HSE06 predicts that Na2Co(PO4)F (P63/m) has a theoretical direct gap Eg^dir of 4.94 eV.